HSE06 predicts that substitutional Ni on the La site in A-La2O3 (charge +1, spin 2, about Cs symmetry, nucleus: La with 7 O at 2.37 to 2.76 Å, 3.93 Å from the atom with the most spin, mean of 2 alike) (remark: hardly checked against measurements for such a metal; a lower, rearranged state exists; the isotropic part lacks core polarization) has a smallest-magnitude principal value of the ¹³⁹La hyperfine tensor of 2.65 MHz, an intermediate-magnitude principal value of the ¹³⁹La hyperfine tensor of 2.85 MHz and a ¹³⁹La A-tensor principal component (largest in magnitude) of 5.79 MHz.